First-principles data

With r²SCAN with semicore states, we obtain for a Ga atom (bonded to 4 O at 1.84 to 1.91 Å) in low-density amorphous InGaZnO₄ (5.53 g/cm³) (sample 8, generated by quenching, no defect introduced) (remark: such values missed their lab check; a learned potential made the glass) a ⁷¹Ga C_Q of 13.2 MHz.